First-principles data

| compound | symmetry | method | remark | result |
|---|---|---|---|---|
| Fe$_{7}$Ti$_{5}$O$_{18}$ | P1 | r²SCAN | the magnetic order is undecided | largest atomic moment 3.71 μB; magnetisation 0.75 T; lead of parallel spins over the best other order -35 meV per magnetic atom |
| Cu16CdFe7Sn8Se32 | I-42m | r²SCAN | - | largest atomic moment 3.30 μB; magnetisation 0.00 T; lead of parallel spins over the best other order -20 meV per magnetic atom |
| Ba$_{2}$MnO$_{3}$ | C2/c | r2SCAN+U | - | largest atomic moment 3.85 μB; magnetisation 0.00 T; lead of parallel spins over the best other order -91 meV per magnetic atom |
| Gd$_{4}$Ni$_{3}$Bi$_{8}$ | P$\bar{4}$m2 | r²SCAN | - | largest atomic moment 7.12 μB; magnetisation 0.00 T; size of the spin polarisation at Fermi level 0.00 %; lead of parallel spins over the best other order -11 meV per magnetic atom |
| Ba$_{16}$PbCo$_{15}$O$_{48}$ | P$\bar{1}$ | r2SCAN+U | the magnetic order is undecided | largest atomic moment 0.96 μB; magnetisation 0.03 T; lead of parallel spins over the best other order -4 meV per magnetic atom |
| VFe$_{3}$Si$_{2}$ | C2/m | r²SCAN | - | largest atomic moment 0.96 μB; magnetisation 0.00 T; size of the spin polarisation at Fermi level 0.00 % |
| Ba$_{4}$Co$_{3}$O$_{10}$ | Cmce | r²SCAN | the magnetic order is undecided | largest atomic moment 2.86 μB; magnetisation 0.00 T |
| NaFeAs$_{2}$O$_{7}$ | P2$_{1}$/c | r2SCAN+U | - | largest atomic moment 4.03 μB; magnetisation 0.00 T; lead of parallel spins over the best other order -17 meV per magnetic atom |
| Co$_{5}$Os$_{11}$ | P4/mmm | r²SCAN | the magnetic order is undecided | largest atomic moment 1.66 μB; magnetisation 0.00 T; size of the spin polarisation at Fermi level 0.00 % |
| CeFeB$_{4}$ | Pbam | r²SCAN | - | largest atomic moment 2.01 μB; magnetisation 0.35 T; size of the spin polarisation at Fermi level 43 %; lead of parallel spins over the best other order 8 meV per magnetic atom |
| Ti47MnIn16 | Cm | r²SCAN | the magnetic order is undecided | largest atomic moment 3.86 μB; magnetisation 0.02 T; size of the spin polarisation at Fermi level 1 %; lead of parallel spins over the best other order 1 meV per magnetic atom |
| OsBe$_{15}$Sn$_{16}$As$_{32}$ | P$\bar{4}$ | r²SCAN | - | largest atomic moment 0.53 μB; magnetisation 0.00 T; size of the spin polarisation at Fermi level 0.00 %; lead of parallel spins over the best other order -25 meV per magnetic atom |
| NiRh2F9 | P321 | r²SCAN | - | largest atomic moment 1.74 μB; magnetisation 0.23 T; size of the spin polarisation at Fermi level 100 %; lead of parallel spins over the best other order 12 meV per magnetic atom |
| Ba8MgNi7F32 | P1 | r2SCAN+U | the magnetic order is undecided | largest atomic moment 1.73 μB; magnetisation 0.03 T; lead of parallel spins over the best other order -25 meV per magnetic atom |
| Ti$_{13}$Pb$_{3}$ | Pmm2 | r²SCAN | the magnetic order is undecided | largest atomic moment 1.06 μB; magnetisation 0.00 T; size of the spin polarisation at Fermi level 0.00 % |
| Zn2VO4 | Imma | r²SCAN | - | largest atomic moment 0.77 μB; magnetisation 0.00 T; lead of parallel spins over the best other order -16 meV per magnetic atom |
| DyFe₂Al₂B | P4/mmm | r²SCAN | 4f moments left out | largest atomic moment 1.78 μB; magnetisation 0.00 T; size of the spin polarisation at Fermi level 0.00 %; lead of parallel spins over the best other order -59 meV per magnetic atom |
| Co$_{14}$Pd | P4$_{2}$/mnm | r²SCAN | - | largest atomic moment 2.07 μB; magnetisation 1.82 T; size of the spin polarisation at Fermi level 73 %; lead of parallel spins over the best other order 135 meV per magnetic atom |
| BaY$_{2}$NiO$_{5}$ | Immm | r2SCAN+U+rVV10 | - | largest atomic moment 1.60 μB; magnetisation 0.00 T; lead of parallel spins over the best other order -59 meV per magnetic atom |
| Ca$_{24}$BiCo$_{5}$O$_{36}$ | P$\bar{3}$ | r2SCAN+U | the magnetic order is undecided | largest atomic moment 1.07 μB; magnetisation 0.00 T; lead of parallel spins over the best other order 0.0 meV per magnetic atom |
| SrCa$_{3}$V$_{4}$O$_{12}$ | Pm | r2SCAN+U | - | largest atomic moment 0.75 μB; magnetisation 0.00 T; lead of parallel spins over the best other order -35 meV per magnetic atom |
| Cs$_{12}$ScIr$_{3}$F$_{28}$ | Immm | r²SCAN | the magnetic order is undecided | largest atomic moment 0.66 μB; magnetisation 0.00 T; size of the spin polarisation at Fermi level 0.00 %; lead of parallel spins over the best other order -1 meV per magnetic atom |
| NaCr$_{3}$O$_{8}$ | C2/m | HSE06 | - | largest atomic moment 2.38 μB; magnetisation 0.00 T; lead of parallel spins over the best other order -5 meV per magnetic atom |
| Cr3GaC2 | P63/mmc | r²SCAN | - | largest atomic moment 1.85 μB; magnetisation 0.41 T; size of the spin polarisation at Fermi level 13 %; lead of parallel spins over the best other order -36 meV per magnetic atom |